Computed values

When the point defect V_Mg[0] in MgY₂GeO₆ [No. 148] (supercell size: 40 atoms, reference: pure elements) is calculated with PET-OMat-S (machine-learned potential), the E_form is 7.75 eV. We ran LDA on the point defect V_Zr[0] in LiZrRhPb [No. 216] (supercell size: 32 atoms, reference: pure elements) and found that its E_form is 2.23 eV. When the point defect V_Ag[0] in Ba₂SrAg₂ [No. 127] (supercell size: 30 atoms, reference: pure elements) is calculated with PBEsol, the E_form is 0.72 eV. When the point defect V_O[0] (next to 2 H) in CaH₄SeO₆ [No. 15] (supercell size: 24 atoms, reference: pure elements) is calculated with r2SCAN, the E_form is 3.55 eV. We ran LDA on a neutral O vacancy (2-fold site) in KLaTi2O6 [C2/m] (30-atom cell, from the pure elements) and found that its E_form is 6.21 eV. When the point defect V_In[0] (12-fold site) in Ca₃Zn₈In₃ [No. 12] (supercell size: 28 atoms, reference: pure elements) is calculated with SevenNet-l3i5 (machine-learned potential), the E_form is 0.84 eV. We ran SevenNet-l3i5 (machine-learned potential) on a neutral Ti vacancy (16-fold site) in Ti6Al7 [R-3m] (52-atom cell, Ti-rich) and found that its E_form is 2.17 eV. We ran r2SCAN+D3(BJ) on the point defect W_Nb[0] in TaNb₂WS₈ [No. 44] (supercell size: 24 atoms, reference: pure elements) and found that its E_form is 0.82 eV. When the point defect V_Y[0] in YPd₄P₂ [No. 136] (supercell size: 28 atoms, reference: pure elements) is calculated with r2SCAN, the E_form is 4.19 eV. We ran BLYP on the point defect V_Sr[0] in SrMg₅ [No. 123] (54-atom simulation cell, Mg-rich chemical potentials) (remark: doubtful: it includes the strain energy of another functional's geometry) and found that its E_form is 0.63 eV. We ran r2SCAN+D3(BJ) on the point defect V_Ta[0] in Ta₂W₃C₅ [No. 38] (supercell size: 30 atoms, reference: pure elements) (remark: doubtful: it includes the strain energy of another functional's geometry) and found that its E_form is 5.70 eV. When the point defect Sbᵢ[0] in CoZnSb [No. 216] (supercell size: 24 atoms, reference: pure elements) is calculated with LDA (remark: doubtful: it includes the strain energy of another functional's geometry), the E_form is 0.96 eV. When the point defect V_Sb[0] (site 3 of 6) in In₂GaSb₃ [No. 156] (supercell size: 36 atoms, reference: pure elements) is calculated with r2SCAN (remark: doubtful), the E_form is 2.76 eV. We ran PBEsol on a neutral V-on-Ni antisite (next to 2 Ni, 4 V and 6 Zr) in ZrVNi [Amm2] (36-atom cell, from the pure elements) and found that its E_form is 0.76 eV. We ran PBEsol on the point defect V_Ca[0] (9-fold site) in Ca₅Si₂Bi [No. 69] (supercell size: 32 atoms, reference: pure elements) and found that its E_form is 1.86 eV. We ran r2SCAN on the point defect P_Ni[0] in YNiP [No. 194] (supercell size: 36 atoms, reference: pure elements) and found that its E_form is 1.37 eV. When the point defect Te_Zn[0] (site 7 of 7) in Zn₇S₂Te₅ [No. 160] (supercell size: 42 atoms, reference: pure elements) is calculated with PBEsol (remark: doubtful: it relaxed to a cell whose proportions differ from the given one's by over 8%), the E_form is 1.94 eV. When the point defect V_Pd[0] (site 5 of 5) in ScPd₁₄Zn [No. 123] (supercell size: 32 atoms, reference: pure elements) is calculated with optB88-vdW (remark: doubtful: it includes the strain energy of another functional's geometry), the E_form is 1.10 eV. When the point defect Mn_Pd[0] (site 5 of 5) in Mn₃Pd₁₂Sb [No. 123] (supercell size: 32 atoms, reference: pure elements) is calculated with PBEsol, the E_form is 0.51 eV. We ran rVV10 on a neutral I interstitial in CdSn2I6 [C2/m] (27-atom cell, from the pure elements) (remark: doubtful: the cell, or its vacuum, may be too small for this result) and found that its E_form is 0.66 eV. When the point defect V_Se[0] (site 1 of 4) in HfSn₃S₄Se₄ [No. 156] (supercell size: 36 atoms, reference: pure elements) is calculated with r2SCAN+D3(BJ), the E_form is 1.59 eV. When the point defect V_Nb[0] in C14 NbMn₂ (36-atom simulation cell, Nb-rich chemical potentials) is calculated with OFR2 (remark: doubtful: it includes the strain energy of another functional's geometry), the E_form is 3.20 eV. When a neutral Pt vacancy (next to 4 Ga and 8 Pt) in TaPt6Ga [P4/mmm] (32-atom cell, from the pure elements) is calculated with HSE06 (remark: doubtful: it includes the strain energy of another functional's geometry), the E_form is 1.56 eV. We ran r2SCAN on the point defect V_O[0] (site 1 of 6) in Al₄GeSiO₁₀ [No. 38] (supercell size: 48 atoms, reference: pure elements) and found that its E_form is 6.31 eV. When the point defect Al_Sb[0] (site 2 of 2) in In₅AlP₄Sb₂ [No. 156] (supercell size: 36 atoms, reference: pure elements) is calculated with PBEsol (remark: doubtful), the E_form is 0.95 eV. We ran MACE-MPA-0 (machine-learned potential) on the point defect Zn_Ag[0] in IrAg₂Zn₅ [No. 12] (supercell size: 32 atoms, reference: pure elements) and found that its E_form is 0.02 eV. We ran LDA on the point defect V_Pb[0] (next to 5 S) in Pb₆S₄SeTe [No. 8] (supercell size: 36 atoms, reference: pure elements) (remark: doubtful: it includes the strain energy of another functional's geometry) and found that its E_form is 2.68 eV. We ran r2SCAN on the point defect Al_Au[0] in Sr₂AuAl [No. 160] (supercell size: 52 atoms, reference: pure elements) and found that its E_form is 1.21 eV. When the point defect V_Sc[0] in YSc₂Pt₉ [No. 123] (supercell size: 24 atoms, reference: pure elements) is calculated with TM (remark: doubtful: it includes the strain energy of another functional's geometry), the E_form is 5.84 eV. We ran PBEsol on the point defect V_Cd[0] in Mg₂Ag₃Cd₃ [No. 187] (supercell size: 24 atoms, reference: pure elements) and found that its E_form is 0.73 eV. When the point defect V_Zn[0] (site 3 of 4) in Hg₂Zn₄SeTe₅ [No. 8] (supercell size: 36 atoms, reference: pure elements) is calculated with LDA, the E_form is 2.02 eV. When the point defect V_S[0] (site 2 of 8) in a sheet of TiMo₄S₈Se₂ (supercell size: 30 atoms, reference: pure elements) is calculated with HSE06 (remark: doubtful: it includes the strain energy of another functional's geometry), the E_form is 2.88 eV.